Computed values

We ran HSE06 (partly with r2SCAN force constants) + T-matrix on N(i) in α-alumina (defect charge of -3) (remark: not checked against measurements; the defect's scattering is probably a little low; a charged defect's resonance can depend on the cell's size) and found that its lowest resonant phonon-scattering frequency, sharp or broad, from the scattering phase shifts is 5.3 THz. When As on B's site in zinc-blende BP (space group F-43m) (charge +1, 1 unpaired electron) is calculated with r2SCAN + T-matrix (remark: not checked against measurements; leaves out scattering by the defect's spin or reorientation), the lowest resonant phonon-scattering frequency, sharp or broad, from the scattering phase shifts is 4.1 THz. When Ca on Si's site in 3C-SiC (space group F-43m) (charge +1, 3 unpaired electrons) is calculated with PBEsol (partly with r2SCAN force constants) + T-matrix (remark: not checked against measurements; the defect's scattering is probably a little low; a charged defect's resonance can depend on the cell's size; leaves out scattering by the defect's spin or reorientation; from a small supercell, whose images affect the defect strongly), the lowest resonant phonon-scattering frequency, sharp or broad, from the scattering phase shifts is 3.6 THz. We ran HSE06 (partly with r2SCAN force constants) + T-matrix on As(Mg) in B1 magnesium oxide (defect charge of +1) (remark: not checked against measurements; the defect's scattering is probably a little low; a charged defect's resonance can depend on the cell's size) and found that its lowest resonant phonon-scattering frequency, sharp or broad, from the scattering phase shifts is 4.0 THz. When Ge(In) in zincblende indium phosphide (defect charge of +1) is calculated with PBEsol (partly with r2SCAN force constants) + T-matrix (remark: not checked against measurements; the defect's scattering is probably a little low; a charged defect's resonance can depend on the cell's size), the lowest resonant phonon-scattering frequency, sharp or broad, from the scattering phase shifts is 2.8 THz. When Si(i) in alpha-gallium oxide (space group R-3c, no. 167) (defect charge of +4) is calculated with r2SCAN + T-matrix (remark: not checked against measurements; the defect's scattering is probably a little low; a charged defect's resonance can depend on the cell's size), the lowest resonant phonon-scattering frequency, sharp or broad, from the scattering phase shifts is 3.2 THz. We ran PBEsol (partly with r2SCAN force constants) + T-matrix on F on As's site in zinc-blende InAs (space group F-43m) (neutral, F relaxed off the site, like an interstitial beside a vacancy) (remark: not checked against measurements; the host's gap nearly or wholly closes in this functional; rough, as an atom is too loosely held to be harmonic) and found that its lowest resonant phonon-scattering frequency, sharp or broad, from the scattering phase shifts is 0.94 THz. We ran PBEsol (partly with r2SCAN force constants) + T-matrix on Cu(Al) in zincblende aluminum phosphide (space group F-43m, no. 216) (defect charge of -2) (remark: not checked against measurements; the defect's scattering is probably a little low; a charged defect's resonance can depend on the cell's size) and found that its lowest resonant phonon-scattering frequency, sharp or broad, from the scattering phase shifts is 2.8 THz.